Calculated properties

[HSE06 hybrid DFT] ZnSnP14 in Pnma, -3% uniaxial strain along [010]: V/N = 20.9 Å^3/atom
[PET-MAD-S 1.6 (machine-learned potential)] MgCd2ZnTe4 in P-42m: Voigt–Reuss–Hill shear modulus = 15.94 GPa, modulus of elasticity (Hill average) = 42.19 GPa, C11 = 53.04 GPa, C12 = 33.02 GPa, C13 = 33.43 GPa, C33 = 53.00 GPa
[DFT (PBEsol)] UIr6Ge6 in P6/mmm (remark: not the ground state): DOS spin polarization near EF = 46.70 %
[SCAN] Bi₂PS in R3̄m, No. 166: Fermi velocity averaged over the Fermi surface = 8.852 10⁵ m/s
[OFR2] AgLaPb in P6₃mc, No. 186: V/N = 26.6 Å^3/atom
[DFT-LDA] Co₆NiPt in P6̄m2, No. 187: N(E) within ~0.2 eV of EF = 0.729 states/eV per atom, DOS spin polarization near EF = -50.38 %, Voigt–Reuss–Hill shear modulus = 127.8 GPa, modulus of elasticity (Hill average) = 331.1 GPa, C11 = 446.3 GPa, C12 = 195.7 GPa
[EAM (force field)] Ta3AgAu in Cm (remark: doubtful: it relaxed to a cell whose proportions differ from the given one's by over 8%): V/N = 18.2 Å^3/atom
[DFT (PBEsol)] Cu2Sb-type MnAlGe in P4/nmm, +0.5% uniaxial strain along [100]: cell parameter along the c axis = 5.824 Å, ρ = 5.940 g/cc, mean nearest-neighbour (NN) spacing = 2.503 Å, smallest first-neighbour distance of germanium = 2.495 Å, longest center-to-vertex distance in the Ge coordination polyhedron = 2.726 Å, average strain perpendicular to the loading direction = -0.177 % [experimental value: unstrained MnAlGe (Cu2Sb type, P4/nmm): a = 3.914, c = 5.933 Å; unstrained MnAlGe (tetragonal, P4/nmm): density = 5.65 g/cm³]
[DFT-LDA] CoPd₅ in P6̄2m, No. 189, uud state: net spin moment = 0.22 μB per atom
[SevenNet-l3i5 (machine-learned potential)] CoCu₅Pt in R3m, No. 160: V/N = 12.6 Å^3/atom
[PET-OMat-S (machine-learned potential)] Mg₂Pt₄Si₄Sr in I4̄2m, No. 121, at 5 GPa: V/N = 18.1 Å^3/atom
[rev-vdW-DF2] Fe₄STe₃ in P4mm, No. 99, +3% biaxial strain parallel to (001): strain energy per atom = 14.91 meV per atom, average in-plane stress (tensile positive) = 3.784 GPa